According to HSE06 hybrid DFT, a substitutional Ga impurity at the Si site paired with a substitutional N impurity at the O site (Ga_Si–N_O) in quartz (SiO2) [P3221] (charge 0, spin 1, about C1 symmetry, nucleus: O with 2 Si at 1.59 to 1.62 Å, 2.67 Å from the atom with the most spin) has an isotropic ¹⁷O HFCC of -0.83 MHz, an anisotropic ¹⁷O hyperfine coupling constant b (A∥ = a + 2b) of -3.12 MHz, an oxygen-17 quadrupole coupling constant (QCC) of -5.24 MHz, a η_EFG of 0.34, a spin-up minus spin-down electron count in the atom's Voronoi cell of 0.037 electrons and a s-orbital spin population in the atom's PAW sphere of 0.001 electrons.